Calculated properties

Compound & Symmetry & Theory & Mixing enthalpy with respect to Pnma BiInO$_3$ and Pnma SbInO$_3$ [meV/atom] \\
\hline
monoclinic Bi$_3$SbIn$_4$O$_{12}$ & Pm & HSE06 & 2.991 \\